ordered Hf0.5Zr0.5O2 (Pc, #7), Y–H complex (Y(Zr)–H(i)), polar orthorhombic phase, Hf and Zr in alternate (001) planes, charge +1, spin 1/2, about C1 symmetry, nucleus: Zr with 7 O at 2.07 to 2.20 Å and 1 H at 2.43 Å, 3.2 Å from the atom with the most spin by PBEsol on HSE06 geometries (remark: a lower, rearranged state exists; the isotropic part lacks core polarization) => ⁹¹Zr dipolar hyperfine term T (A∥ = a_iso + 2T) -0.27 MHz
monoclinic ZrO2, C–Ga complex (C(O)–Ga(Zr)), charge +2, spin 1/2, on the O site with 3 Zr at a mean 2.09 Å, about C1 symmetry, nucleus: Zr with 7 O at 2.05 to 2.30 Å, 3.47 Å from the atom with the most spin by PBEsol on HSE06 geometries (remark: the isotropic part lacks core polarization) => ⁹¹Zr dipolar hyperfine term T (A∥ = a_iso + 2T) -1.58 MHz
zircon-type ZrSiO4, Al at the Si position (Al(Si)), charge 0, spin 1/2, about Cs symmetry, nucleus: Zr with 8 O at 2.10 to 2.36 Å, 2.36 Å from the atom with the most spin by HSE06 (remark: a lower, rearranged state exists; the isotropic part lacks core polarization) => ⁹¹Zr dipolar hyperfine term T (A∥ = a_iso + 2T) 0.34 MHz
polar orthorhombic HfO2 (Pca21, #29), N–Zr complex (N(O)–Zr(Hf)), charge 0, spin 1/2, on the O site with 3 Hf at a mean 2.10 Å, about C1 symmetry, nucleus: Zr with 6 O at 2.04 to 2.24 Å and 1 N at 2.19 Å, part of the defect, 2.19 Å from the atom with the most spin by HSE06 (remark: the electron may be partly the host's own; the isotropic part lacks core polarization) => ⁹¹Zr dipolar hyperfine term T (A∥ = a_iso + 2T) -0.77 MHz
wurtzite AlN, B–Zr complex (B(Al)–Zr(Al)), charge -1, spin 1, about Cs symmetry, nucleus: Zr with 5 N at 2.13 to 2.60 Å, part of the defect and with the most spin by r2SCAN on HSE06 geometries (remark: hardly checked against measurements for such a metal; sensitive to the k-mesh; the orbital term is left out, and may be large; the isotropic part lacks core polarization; in a test radical the isotropic part was over 25% off the all-electron value) => ⁹¹Zr dipolar hyperfine term T (A∥ = a_iso + 2T) 6.28 MHz
cubic diamond (C), substitutional Zr (Zr(C)), charge -1, spin 1/2, about D2d symmetry, nucleus: Zr with 12 C at 1.93 to 2.60 Å, part of the defect and with the most spin by r2SCAN on HSE06 geometries (remark: hardly checked against measurements for such a metal; the orbital term is left out, and may be large; the isotropic part lacks core polarization; in a test radical the isotropic part was over 25% off the all-electron value) => ⁹¹Zr dipolar hyperfine term T (A∥ = a_iso + 2T) 10.8 MHz